| formula | symmetry | case | theory | result |
|---|---|---|---|---|
| KAcSiSe4 | P21 | - | r2SCAN+rVV10 | formation energy per atom -1.52 eV per atom |
| ordered Hf1.5Zr0.5PbC | P3m1 | - | r2SCAN, for the best-conducting or the mean polarisation | lowest plasmon energy for the most conductive or the average polarisation 8.05 eV |
| NaNiSe | P4/nmm | without spin polarization | r2SCAN | cell volume per atom 17.6 Å³/atom |
| MnMoN2 | Pbcm | - | r2SCAN | cell volume per atom 10.0 Å³/atom |
| La10Dy2Al3Sn | P4/mmm | - | r2SCAN | density 6.49 g/cm^3; energy above the lowest-energy combination of other phases 49 meV/atom; N(E_F) 1.16 per eV per atom |
| Li5Ge2 | R-3m | - | r2SCAN | net magnetic moment μ 0.00 μB/atom |
| LaYSc | I4mm | - | r2SCAN | highest magnetic moment on any atom 0.65 μB; volume magnetization μ_0M 0.09 T; magnitude of the spin polarization at the Fermi level 12 %; ferromagnetic stabilization energy relative to the lowest competing magnetic order 47.7 meV per magnetic atom |
| Laves phase KBi2 | - | - | PBEsol with the coupling to phonons | Sommerfeld constant γ 5.31 mJ/(mol K²) |